First-principles data

At the r2SCAN molecular dynamics level, the recoil ejection of NH from the surface of β-phase Si₃N₄(0001) functionalized with 6.0 NH₂ nm⁻² and 6.0 NH nm⁻² (NH launched as a whole with 11.26 eV along the outward normal, its N having 2 bonds to surface Si and lying 2.35 Å below the outermost atom, 1.50 nm² surface cell, T = 0 K, single trajectory) shows a strongest force attracting the NH species back towards the surface of 6.90 eV/Å, a NH displacement along the outward normal at peak force of 0.8 Å, a θ of ejected NH (from the normal, on clearing the surface) of 36 deg, a lateral kinetic energy of NH as it clears the surface of 0.14 eV, a kinetic part of the NH rovibrational energy at escape of 0.04 eV and a slab kinetic energy at the moment of NH escape of 2.75 eV.